Computed values

tungsten molybdenum telluride WMoTe₄ (P6̄m2, hexagonal), (0001) biaxial strain, ε_∥ = +1.5%, ε_⊥ = 0; rev-vdW-DF2; nearest-neighbor distance averaged over all atoms: 2.745 Å; minimum first-shell distance around Te: 2.742 Å; maximum first-shell bond length around tellurium: 2.747 Å